α-Al₂O₃, Ga_Al–N_O complex, charge -1, atom: Al with 1 N at 1.82 Å and 5 O at 1.87 to 2.02 Å, 1.8 Å from the defect by r2SCAN ΔSCF (remark: such values missed their lab check, which had only other elements) -> Al 2p core-level binding energy shift from the defect-free crystal -1.12 eV, initial-state term of ΔEB(Al 2p) (defective minus perfect crystal) -1.01 eV, final-state term of the Al 2p CLS (referenced to the defect-free bulk) -0.11 eV
2H-AlN, B_Al–Nᵢ complex, charge +3, atom: Al with 4 N at 1.83 to 2.31 Å, 3.1 Å from the defect by HSE06 ΔSCF on r2SCAN geometries (remark: such values missed their lab check, which had only other elements) -> Al 2p core-level binding energy shift from the defect-free crystal 2.14 eV